DFT-r2SCAN run on IrAgZn4 (C2/m) finished: colour CIELAB (L*) = 77, colour CIELAB (a*) = 6, colour CIELAB (b*) = 2, colour CIELAB (C*) = 6
DFT-r2SCAN run on SrYAg intermetallic (No. 107) finished: shear modulus = 19.2 GPa, Young's modulus = 48.8 GPa, Poisson ratio = 0.27, density = 4.92 g/cm³, hydrostatic bulk modulus = 35.1 GPa, universal anisotropy index = 0.04
DFT-r2SCAN run on stannite Cu2CdSnSe4 finished: mean Bader charge (Cu) = 0.42 e, mean Bader charge (Cd) = 0.79 e, mean Bader charge (Sn) = 1.21 e, mean Bader charge (Se) = -0.71 e
r²SCAN+rVV10 run on Cs4P2Se9 (No. 15) finished: bulk modulus = 15 GPa
DFT-r2SCAN run on ordered Mg2.5Zn0.5Ga (No. 194) finished: energy of formation = -0.10 eV per atom
DFT-r2SCAN run on Ba2Ta6O15(SeO3)2 (No. 12) finished: bulk over shear modulus = 2.54, longitudinal sound speed = 5.59 km/s, transverse sound speed = 2.84 km/s, mean sound speed = 3.18 km/s, Debye temperature = 388 K, minimum lattice thermal conductivity = 1.1 W/(m K)
DFT-r2SCAN run on Li2ZnN2H2 (No. 60) finished: electron density of states mass = 0.33 m_e, effective density of conduction states at 300 K = 4.8e+18 per cm³, distance to the next conduction band = 1.46 eV, hole mass = 0.95 m_e, hole density of states mass = 1.0 m_e, effective density of valence states at 300 K = 2.6e+19 per cm³
DFT-r2SCAN run on Zr2Ir intermetallic (No. 62) finished: volume = 20.5 Å³ per atom
DFT-r2SCAN run on YCuZn (C2/m) finished: elastic constant (C44) = 31.9 GPa, elastic constant (C55) = 31.6 GPa, elastic constant (C66) = 18.6 GPa, elastic constant (C15) = 9.5 GPa, elastic constant (C25) = 13.5 GPa, elastic constant (C35) = -9.2 GPa
DFT-r2SCAN run on Ca4Al2N (calcium aluminum nitride) (No. 141) finished: nearest neighbours (Ca–N) = 2.35 Å, nearest neighbours (Al–Al) = 2.97 Å
r²SCAN+rVV10 run on RaSrMgSb2 (radium strontium magnesium antimonide) (No. 36) finished: energy above hull = 0.0 meV/atom, cohesive energy = 3.33 eV/atom, density = 5.30 g/cm³, formation energy with spin-orbit coupling = -1.125 eV/atom
DFT-r2SCAN run on BaLaZrN3 (barium lanthanum zirconium nitride) (No. 11) finished: elastic constant (C11) = 241 GPa, elastic constant (C12) = 66.2 GPa, elastic constant (C13) = 46.1 GPa, elastic constant (C22) = 133 GPa, elastic constant (C23) = 90.9 GPa, elastic constant (C33) = 198 GPa
DFT-r2SCAN run on Sc5Ni2 intermetallic (No. 15) finished: energy of formation = -0.28 eV per atom
r²SCAN+U run on UP2O7 (No. 33) finished: sizes of spin moments (with spin-orbit coupling, U) = 1.60 μB
DFT-r2SCAN run on Sc3OS (No. 63) finished: nearest neighbours (Sc–O) = 2.20 Å, nearest neighbours (Sc–S) = 2.54 Å
r²SCAN+U run on Cs2PuI2Br4 (C2/m) finished: mean Bader basin volume (Cs) = 41.9 Å³, mean Bader basin volume (Pu) = 19.6 Å³, mean Bader basin volume (I) = 52.2 Å³, mean Bader basin volume (Br) = 42.6 Å³
r²SCAN+rVV10 run on Rb2SeBr2Cl4 (No. 139) finished: calculated band gap = 2.10 eV
r²SCAN+rVV10 run on Cs2GaAlSe4 (cesium gallium aluminum selenide) (No. 5) finished: electron mass (at 8° from the normal to the ab plane) = 0.41 m_e, electron mass (at 8° from a) = 0.63 m_e, electron mass (along b) = 1.3 m_e
DFT-r2SCAN run on Ti2Ni3Al intermetallic (No. 123) finished: unscreened plasma energy of free electrons = 4.75 eV, least unscreened plasma energy over polarisations = 3.41 eV, lowest plasmon = 16.20 eV, sunlight absorbed by an opaque piece = 43 %, daylight through a 10 nm film = 29 %, width of hyperbolic range = 0.00 eV
DFT-r2SCAN run on La3MgIn intermetallic (No. 12) finished: net moment = 0.00 μB per atom
r²SCAN+rVV10 run on RbSnSbI6 (No. 149), Mössbauer signal from 121Sb nuclei finished: isomer shift against InSb (Sb) = -8.59 mm/s, quadrupole coupling (Sb) = 0.00 mm/s, field gradient Vzz (Sb) = -0.008 ×10²¹ V/m², field gradient's asymmetry (Sb) = 0.00
DFT-r2SCAN run on LaWB4 (lanthanum tungsten boride) (No. 55) finished: cohesive energy with spin-orbit coupling = 6.52 eV/atom
DFT-r2SCAN run on BaPd2Sn intermetallic (No. 194) finished: calculated band gap with spin-orbit coupling = 0.00 eV
DFT-r2SCAN run on Sr2Mg3 intermetallic (No. 43) (remark: metallic, and in good metals electrons carry most of the heat) finished: bulk over shear modulus = 2.23, longitudinal sound speed = 3.92 km/s, transverse sound speed = 2.08 km/s, mean sound speed = 2.32 km/s, Debye temperature = 210 K, minimum lattice thermal conductivity = 0.42 W/(m K)